Calculated properties

r2SCAN+rVV10 run on Pm-3m SmRh(111) on Pnma BaCu2Se2(001) finished: shortest nearest-neighbor distance across the interface = 2.51 Å, interfacial dipole energy = -1.68 eV
DFT-r2SCAN run on Nb3Ir on amorphous HfO2 (remark: a learned potential made the glass) finished: work function of the metal surface exposed by separating the interface = 3.842 eV, rigid work of separation = 3.066 J m⁻²
r2SCAN+rVV10 run on Pm-3m LaMg(111) on Fm-3m HfO2(111) finished: shortest nearest-neighbor distance across the interface = 2.02 Å, interfacial dipole energy = -0.13 eV
r2SCAN+rVV10 run on FeAs2(101)/AlInP2(100) [zincblende (110)] finished: W_sep = 1.67 J m⁻², shortest nearest-neighbor distance across the interface = 2.33 Å, interfacial dipole energy = -0.25 eV
r2SCAN+rVV10 run on ferroelectric orthorhombic HfO2(100)/ZrN(100) (remark: an idealized interface; this method failed its lab check) finished: relaxed-ion A/C of the interface = 0.2 m²/F, ΔEOT in the static (relaxed-ion) limit = 0.1 Å
r2SCAN+rVV10 run on tetragonal MoO2(100)/GaSb(110) (remark: this method failed a lab check: work of separation) finished: W_sep = 0.80 J m⁻²
a dielectric-dependent hybrid+SOC run on NaTaO3/BiAlO3 on BiAlO3(001) (remark: this method failed a lab check: barrier for electrons) finished: conduction band offset Ec(BiAlO3) − Ec(NaTaO3) = -0.390 eV
r2SCAN+rVV10 run on Si-terminated La2SiO5(010)–TiN(001) interface finished: interlayer distance at the interface = 1.95 Å
r2SCAN+rVV10 with HSE06 band edges run on Ni2Ge(101) contact on BaMg2P2(0001) (remark: this method failed a lab check: a barrier's change between two metals on one substrate) finished: n-type Schottky barrier height = 0.59 eV, p-type Schottky barrier height = 1.17 eV
a dielectric-dependent hybrid+SOC run on SrZr0.25Sn0.75O3/BaTiO3 on BaTiO3(001) (remark: this method failed a lab check: barrier for electrons) finished: conduction band offset Ec(BaTiO3) − Ec(SrZr0.25Sn0.75O3) = -1.397 eV
r2SCAN+rVV10 run on Ba2ZrO4(110)/NbO2(100) finished: W_sep = 1.58 J m⁻², shortest nearest-neighbor distance across the interface = 1.92 Å, interfacial dipole energy = -0.94 eV
r2SCAN+rVV10 with HSE06 band edges run on GdAlO3(100)/In2O3(110) heterojunction (remark: 4f levels left out) finished: valence band offset Ev(GdAlO3) − Ev(In2O3) = -1.00 eV, conduction band offset Ec(GdAlO3) − Ec(In2O3) = 3.23 eV
r2SCAN+rVV10 run on SnTe(100)/Si2CN4(100) finished: W_sep = 0.73 J m⁻², shortest nearest-neighbor distance across the interface = 2.20 Å, interfacial dipole energy = -0.98 eV
DFT-HSE06 run on P-4m2 CdZnTe2(112) [zincblende (110)] on P-4m2 InGaSb2(112) [zincblende (110)], fit 2 (remark: not checked against measurements) finished: valence band offset Ev(CdZnTe2) − Ev(InGaSb2) = -0.78 eV, conduction band offset Ec(CdZnTe2) − Ec(InGaSb2) = 0.64 eV
r2SCAN+rVV10 with HSE06 band edges run on I41/a CaWO4(001) on Pnma LaBO3(101) finished: valence band offset Ev(CaWO4) − Ev(LaBO3) = -0.51 eV, conduction band offset Ec(CaWO4) − Ec(LaBO3) = -1.66 eV
r2SCAN+rVV10 run on CdF2(111)–Co(0001) interface (remark: this method failed a lab check: a work of adhesion's change between two substrates) finished: W_sep = 0.89 J m⁻², effective work of adhesion min(W_sep, 2γ_metal) = 0.89 J m⁻², Young contact angle θY = 131 °